{"formula": "gas-phase dissociation SiHMeCl⁺ → SiMeCl⁺ + H", "xc": "ωB97M-V//ωB97X-D3(BJ)", "remark": "not checked against measurements", "dissociation energy at 0 K [eV]": 3.75}
{"formula": "dissociation of adsorbed CH3CH into adsorbed CH2CH and adsorbed H on the Ru/Si-terminated (110) surface of CsCl-type RuSi", "xc": "RPBE//rev-vdW-DF2", "remark": "not checked against measurements", "ΔE_rxn (species adsorbed separately) [eV]": 0.02}
{"formula": "aqueous conversion of [Al(C2H5O7P2)(H2O)4] (octahedral, singlet, ligand bound by 2 phosphoryl O, protonated at alcohol O and phosphoryl O) to [Al(C2H6O7P2)(OH)(H2O)3] (octahedral, singlet, ligand bound by 2 phosphoryl O, protonated at alcohol O and phosphoryl O ×2)", "case": "balanced by liquid water; ligand, in any protonation state: 1-hydroxyethane-1,1-diphosphonate", "xc": "PBE0-D3(BJ)/SMD//B3LYP-D4 with no outer waters", "remark": "not checked against measurements", "standard Gibbs free energy change at 25 °C [kJ/mol]": 5.8}
{"formula": "bare Cu(111)", "case": "surface Cu atom (bonded to 9 Cu, and to P of the adsorbate; level with the adsorbate-free surface's top heavy atom) beside reacted POCl3 (split into Cl2OP (on Cu) and Cl (on Cu)), coverage 1.14 per nm²", "xc": "PBEsol ΔSCF on r2SCAN+rVV10 geometries", "remark": "its lab check passed, but had no case like this; other products may be lower", "EB(Cu 2p3/2) (EF = 0, calibrated to one experimental line) [eV]": 933.17, "Cu 2p3/2 chemical shift referenced to the substrate's own Cu 2p3/2 line [eV]": 0.36}
{"formula": "near-interfacial V_O in an amorphous HfO2/InGaZn4O7 bilayer, both layers amorphous", "case": "6.7 Å into the amorphous InGaZn4O7 from interface 1, total charge +1, reaction: H in the O vacancy → the vacancy + H on a nearby anion", "xc": "HISS", "remark": "one path at one site in one model; not checked against measurements", "forward energy barrier [eV]": 1.26}
{"formula": "polar orthorhombic (Pca21) HfO2 with Ca on 3.12% of the cation sites and compensating vacancies on 1.56% of the O sites", "case": "stress-free, one quasi-random Hf31CaO63 cell, single domain, axis 1 the long one and 3 along the polarization as counted from fluorite", "xc": "GGA-PBEsol", "remark": "not checked against measurements", "elastic constant C44 [GPa]": 86, "elastic constant C55 [GPa]": 84, "elastic constant C66 [GPa]": 121}
{"formula": "the reaction COH* → OH* + C* on Si/Ti-terminated C54-TiSi2(131) (axes a < b < c)", "xc": "RPBE//rev-vdW-DF2", "remark": "not checked against measurements; the surface itself rearranges", "ΔE_rxn (species adsorbed separately) [eV]": -1.26}
{"formula": "amorphous Ga-Zn mixed oxide with a molar Ga-to-Zn ratio of 5:1", "case": "O atom (bonded to 3 Ga; 3.62 Å from the defect) at interstitial H (charge -1; as H on metal; nearest metals Ga at 1.6 Å, Ga at 2.5 Å, Ga at 2.8 Å, Ga at 3.0 Å and Ga at 3.3 Å)", "xc": "LAK on r2SCAN geometries", "remark": "such values missed their lab check; a learned potential made the glass; usually not the lowest form at this charge", "¹⁷O quadrupolar coupling constant C_Q [MHz]": 4.40}
{"formula": "4H-SiC", "sg": "P63mc", "case": "Ge migration by the vacancy mechanism, path: the lowest for long-range travel within one plane, on Si's site, paired with a vacancy of Si, charge -2", "xc": "r²SCAN", "remark": "a rival form or path lies close; the pair may not be bound; not checked against measurements", "migration volume ΔVm = ∂Em/∂P [Å³]": -0.9}
{"formula": "molybdenum disilicide", "sg": "I4/mmm, #139", "case": "Ru diffusion by exchange with a vacancy, substitutional on the Mo site, paired with V_Mo", "xc": "r²SCAN", "remark": "not checked against measurements; an upper bound; activation energies built on it missed their lab check", "activation energy for migration within the (001) plane [eV]": 6.32, "upper bound on the 3D migration barrier [eV]": 8.29, "highest saddle-point energy for solute jumps, relative to the most stable solute–vacancy pair [eV]": 5.12}
{"formula": "adsorbed SiF4 on bare Ni(111)", "case": "molecular adsorption, coverage 1.20 nm⁻²", "xc": "vdW-DF2", "remark": "the same calculation in r2SCAN+rVV10 missed its lab check", "energy of adsorption, negative when adsorption is favorable [eV]": -0.22}
{"formula": "BuNH2 adsorbed on β-Si3N4(0001) with 6.0 NH2 and 6.0 NH per nm²", "case": "molecular adsorption, coverage 0.67 nm⁻²", "xc": "HSE06-D3//r2SCAN+rVV10", "remark": "not checked against measurements", "energy of adsorption, negative when adsorption is favorable [eV]": -0.52}
{"formula": "gaseous MoH2", "case": "name: molybdenum dihydride", "xc": "CCSD(T)//ωB97X-D3(BJ)", "remark": "not checked against measurements", "ionisation energy (vertical) [eV]": 8.27, "IE_ad (rearranged cation structure) [eV]": 7.01, "VEA [eV]": 0.44, "adiabatic electron affinity (EA_a) [eV]": 1.07, "anion vertical electron detachment energy (VEDE) [eV]": 2.19}
{"formula": "surface reaction CH2CCHC_ads → CHCCHC_ads + H_ads on NiSi(010) terminated by both Ni and Si atoms (axis convention b < a < c)", "xc": "harmonic transition-state theory on r2SCAN+rVV10//rev-vdW-DF2", "remark": "the same calculation in rev-vdW-DF2 missed its lab check on barriers; the surface itself rearranges", "log10 of the forward rate constant in s⁻¹ at 200 °C": 1.4, "log10 of the forward rate constant in s⁻¹ at 300 °C": 3.4, "log10 of the forward rate constant in s⁻¹ at 400 °C": 4.9, "300 °C reverse rate constant per site at unit coverages, log10(k/s⁻¹)": 7.4}
{"formula": "SiF3CH3 adsorbed on Si-terminated CoSi2(111)", "xc": "RPBE//rev-vdW-DF2", "remark": "the same calculation in rev-vdW-DF2 missed its lab check", "Ead (negative = bound) [eV]": 0.11, "formation energy relative to CH4(g), SiH4(g), HF(g) and H2(g) [eV]": -3.26}
{"formula": "gas-phase electron-impact dissociative ionization BCl2(OH2) + e⁻ → H2O⁺ + BCl2 + 2e⁻", "xc": "r2SCAN-D4//ωB97X-D3(BJ)", "remark": "not checked against measurements", "thermochemical onset at 0 K [eV]": 12.71}
{"formula": "an isolated pair of neutral Li and Hf atoms", "case": "lowest electronic state found, relative to the separate atoms", "xc": "scalar-relativistic Hartree-Fock", "remark": "not checked against measurements", "pair interaction energy at an interatomic distance of 0.125 Å [eV]": 9115.0, "pair interaction energy at an interatomic distance of 0.15 Å [eV]": 6515.5, "pair interaction energy at an interatomic distance of 0.2 Å [eV]": 3605.4, "pair interaction energy at an interatomic distance of 0.25 Å [eV]": 2177.3, "pair interaction energy at an interatomic distance of 0.3 Å [eV]": 1413.8, "pair interaction energy at an interatomic distance of 0.35 Å [eV]": 965.7}
{"formula": "amorphous indium gallium zinc oxide with an atomic ratio of In:Ga:Zn = 1:3:2", "case": "O atom (bonded to 1 Ga and 2 Zn; 3.80 Å from the defect) at an O vacancy (charge 0; the missing O was bonded to 2 In and 1 Ga; nearest metals In at 1.6 Å, Ga at 1.9 Å, In at 2.0 Å, Ga at 3.2 Å and Ga at 3.2 Å)", "xc": "LAK on r2SCAN geometries", "remark": "such values missed their lab check; a learned potential made the glass", "¹⁷O quadrupolar coupling constant C_Q [MHz]": 3.92}
{"formula": "dissociation of adsorbed MoO2Br into MoOBr* and O* on Si-terminated Mo3Si(110)", "xc": "harmonic transition-state theory on r2SCAN+rVV10//rev-vdW-DF2", "remark": "the same calculation in rev-vdW-DF2 missed its lab check on barriers", "log10 of the forward rate constant in s⁻¹ at 200 °C": 4.6, "log10 of the forward rate constant in s⁻¹ at 300 °C": 6.1, "log10 of the forward rate constant in s⁻¹ at 400 °C": 7.2, "300 °C reverse rate constant per site at unit coverages, log10(k/s⁻¹)": 7.2}
{"formula": "a 4-atom Au cluster on graphene", "case": "lowest heaped or upright form", "xc": "r2SCAN+rVV10", "shortest Au-Au bond length in the cluster [angstrom]": 2.50, "shortest distance to a surface C atom [angstrom]": 2.29, "qB(cluster) [e]": -0.10, "Σm_Hirshfeld over the cluster atoms (spin only) [Bohr magnetons]": 0.0, "cluster adhesion energy referenced to the unrelaxed gas-phase cluster in its supported shape (positive means bound) [eV]": 1.44}
{"formula": "amorphous indium gallium zinc oxide with an atomic ratio of In:Ga:Zn = 1:1:4", "case": "O atom (bonded to 4 Zn; 2.66 Å from the defect) at an O vacancy holding one H (charge -1; as H on metal; the missing O was bonded to 4 Zn; nearest metals Zn at 1.9 Å, Zn at 2.1 Å, Zn at 2.1 Å, Zn at 2.8 Å and Zn at 3.0 Å)", "xc": "r²SCAN", "remark": "not checked against measurements; a learned potential made the glass; it may ionize in a larger cell; metals trap two of the electrons, and in HSE06 such forms are almost never as stable as charge +1; without the cell's charged background, about 0.2 eV higher per unit of positive charge; with the core hole its sign may differ", "initial-state ΔBE(O 1s) vs. the O mean in the defect-free film [eV]": 0.24, "initial-state O 1s core-level shift (CLS) from the same atom's binding energy in the pristine structure [eV]": -0.01}
{"formula": "interstitially incorporated Ta in amorphous W2N", "case": "relaxed from the largest voids, site-averaged", "xc": "RPBE on r2SCAN geometries", "remark": "the same calculation in r2SCAN missed its lab check; a learned potential made the glass; the glass settled further at some sites; a lower path may be missing; some hops end in hardly any well; other atoms move most in some hops; single hops understate the barrier to diffusion", "migration barrier of the lowest-energy single hop, relative to its starting site [eV]": 1.64, "dissolution energy at the saddle point of the lowest-barrier hop, relative to bulk Ta [eV]": 1.32}
{"formula": "Sc/F co-substituted TiO2 (α-PbO2 type, 8 f.u., 1 Sc replacing Ti and 1 F replacing O)", "case": "lowest-energy config. found, stress σ = 0", "xc": "r2SCAN+rVV10", "remark": "this method missed its lab check; these methods wrongly put other TiO2 phases below rutile; the α-PbO2-type cell's phonons weren't tested", "ΔE_tot w.r.t. the rutile-type phase [meV per formula unit]": -17.0}
{"formula": "Al3Ti", "sg": "I4/mmm", "case": "Al vacancy, the 4d Al site, D022 structure", "xc": "r2SCAN + defect scattering theory", "remark": "not checked against measurements", "average residual resistivity per at.% over crystal directions, dilute limit [μΩ cm per at.%]": 18.4, "residual resistivity increase per at.% of defects along [100], dilute limit [μΩ cm per at.%]": 13.8, "c-axis residual resistivity per atomic percent in the dilute limit [μΩ cm per at.%]": 27.5}
{"formula": "atomic H adsorbed on fluorinated MgO(111), with 13.1 bridging F per nm²", "case": "θ = 1.09 nm⁻²", "xc": "rev-vdW-DF2//r2SCAN+rVV10", "remark": "not checked against measurements", "energy of adsorption, negative when adsorption is favorable [eV]": -0.05, "Ead referenced to 0.5 H2 [eV]": 2.38}
{"formula": "decomposition of adsorbed Al(C2H5)2F to adsorbed Al(C2H5)F and adsorbed C2H5 on Al/Co-terminated CoAl(110)", "xc": "optB88-vdW//rev-vdW-DF2", "remark": "the same calculation in rev-vdW-DF2 missed its lab check", "forward barrier Ea,fwd, referenced to the adsorbed reactant [eV]": 0.02, "apparent activation energy relative to the gas-phase reactant [eV]": -1.78}
{"formula": "amorphous indium gallium zinc oxide with an atomic ratio of In:Ga:Zn = 3:1:1", "case": "Ga atom (bonded to 4 O; 3.75 Å from the defect) at an O vacancy holding two H (charge +2; as one H on metal and a hydroxyl; the missing O was bonded to 3 In and 1 Ga; nearest metals Ga at 1.7 Å, In at 2.3 Å, In at 2.6 Å, In at 2.9 Å and In at 3.3 Å)", "xc": "LAK on r2SCAN geometries", "remark": "such values missed their lab check; a learned potential made the glass", "⁷¹Ga quadrupolar coupling constant C_Q [MHz]": 14.5}
{"formula": "(0001)-oriented wurtzite-type GaN between Ti-terminated TiB2(0001) electrodes at zero bias", "case": "8 cation planes thick, AlB2-type TiB2 strained to fit the film, abrupt single-domain model, at the interface that the polarization points away from", "xc": "r2SCAN+rVV10", "remark": "not checked against measurements; the electrode is strained by up to 5.2%", "number of contacts per unit area between film N and electrode Ti atoms [per nm²]": 11.4, "shortest contact distance between film N and electrode Ti atoms [angstrom]": 1.99, "interatomic distance averaged over N(film)···Ti(electrode) contacts [angstrom]": 1.99, "number of contacts per unit area between film Ga and electrode Ti atoms [per nm²]": 34.2, "shortest contact distance between film Ga and electrode Ti atoms [angstrom]": 3.19, "interatomic distance averaged over Ga(film)···Ti(electrode) contacts [angstrom]": 3.20}
{"formula": "wurtzite Zn0.67Mg0.33O with Y on 12.5% of the cation sites and compensating vacancies on 6.25% of the cation sites", "case": "stress-free, one quasi-random Zn23Mg16Y6O48 cell, single domain", "xc": "r²SCAN", "remark": "the same calculation in r2SCAN+rVV10 missed its lab check", "d33,f of a substrate-clamped film along the c axis [pm/V]": 11.07}
{"formula": "B-substituted wurtzite AlN (25% of all cation sites) with neighboring c-plane cation layers filled one by one", "case": "supercell of Al36B12N48, σij = 0 for all components", "xc": "r²SCAN", "remark": "the same calculation in r2SCAN+rVV10 missed its lab check", "optical dielectric constant normal to the c-axis": 4.24, "ε∞,∥": 4.33}
{"formula": "zincite (zinc(II) oxide)", "case": "N_O-N_O complex, charge -1, spin 1/2, about Cs symmetry, nucleus: Zn with 2 N at 1.95 to 1.96 Å and 2 O at 2.01 Å, 1.95 Å from the atom with the most spin", "xc": "HSE", "zinc-67 nuclear quadrupole coupling constant (NQCC) [MHz]": 4.16, "EFG asymmetry parameter η": 0.09, "Voronoi spin population of the atom [electrons]": 0.054, "integrated s spin density inside the atomic PAW sphere [electrons]": -0.022, "integrated p spin density inside the atomic PAW sphere [electrons]": 0.034, "integrated d spin density inside the atomic PAW sphere [electrons]": 0.058}
{"formula": "gas-phase reaction Ti(CF3)(OMe)3 → Ti(OMe)3 + CF3", "xc": "r2SCAN-D4//PBE0-D3(BJ)", "BDE_298 [kJ/mol]": 257.9}